alpha-quartz SiO2, V_O-V_Si associate, charge 0, atom: O with 1 O at 1.49 Å and 1 Si at 1.70 Å, 1.3 Å from the defect by r²SCAN (remark: the pair came apart as it relaxed) => ground-state Bader charge of O -0.78 e, change in O Bader charge relative to the perfect crystal 0.84 e
H-passivated Si(100)-2×1 with each dimer atom bonded to one H, reaction [C4H9O3P]H* + MoCl5 → [C4H9O3P]MoCl4* + HCl at a full inhibitor layer of butylphosphonic acid (bound by BuPO3H2 + H* → PC4H10O3* + H2; 5.1 per nm²), less one molecule per cell,, 1.18 nm² surface unit cell, gas-phase pressure of 10 Pa by transition-state theory on r²SCAN+rVV10 (remark: not checked against measurements; from a constrained structure, not a true saddle; the true top may be higher; with estimated vibrations) => common logarithm of the net per-site reaction rate in s⁻¹ at 250 °C, competition from other reactions ignored -1.1, common logarithm of the net per-site reaction rate in s⁻¹ at 400 °C, competition from other reactions ignored -0.9, common logarithm of the net per-site reaction rate in s⁻¹ at 550 °C, competition from other reactions ignored -0.7
gas-phase electron-impact dissociative ionization e + PtBr(CO)2 → Pt(CO)2⁺ + Br + 2e by PBE0-D3(BJ)//ωB97X-D3(BJ) (remark: not checked against measurements) => E_th (thermochemical, 0 K) 10.74 eV
reaction of TiI4 with SiHCl3 to form Ti(SiCl3)I3 and HI in the gas phase by ωB97X-D3(BJ) => ΔS‡ (298 K, 1 bar, singlet path, vs. separated reactants) -151.6 J/(mol K), ZPE contribution to ΔH‡ relative to the separated reactants on the singlet surface -7.8 kJ mol⁻¹
Pca21-phase HfO2 doped with 6.25% Gd and 3.12% Ce (cation-site basis) and containing 1.56% compensating O vacancies (O-site basis), no applied stress, one SQS realization with cell contents Hf29Gd2CeO63 by LDA => one third of the trace of the static dielectric tensor at fixed strain 22.2, static dielectric tensor component ε_11 at fixed strain, with 1 along the long axis a 19.7, ε_22^S (static) 23.8, polar-axis (c) static dielectric constant, strain-clamped 23.0
the gas-phase dissociative ionization e⁻ + Sn(SMe)4 → Sn(SMe)3 + SMe⁺ + 2 e⁻ by ωB97M-V//ωB97X-D3(BJ) (remark: not checked against measurements) => E_th (thermochemical, 0 K) 12.01 eV
HfZrO4 (space group Pc), vacancy of O, an ordered alloy, in its lowest form at each charge by HSE (remark: not checked against measurements) => relaxation volume at charge +1, Fermi level at the top of the valence band -1.0 Å^3, relaxation volume in charge state +1 with the Fermi level at the conduction band minimum 0.8 Å^3
amorphous HfO2 with 6.7 OH/nm², reaction O-H* + HfCl4 → O-HfCl3* + HCl at a full inhibitor layer of trimethoxy(propyl)silane (bound by Si(nPr)(OMe)3 + H* → SiC5H13O2* + CH4O; 2.5 per nm²), 1.19 nm² surface unit cell, gas-phase pressure of 10 Pa by transition-state theory on ωB97M-V//r²SCAN+rVV10 (remark: not checked against measurements; from a constrained structure, not a true saddle; one patch of a glass that a learned potential made; the true top may be higher; with estimated vibrations) => common logarithm of the net per-site reaction rate in s⁻¹ at 150 °C, competition from other reactions ignored -6.3, common logarithm of the net per-site reaction rate in s⁻¹ at 250 °C, competition from other reactions ignored -4.3, common logarithm of the net per-site reaction rate in s⁻¹ at 350 °C, competition from other reactions ignored -3.8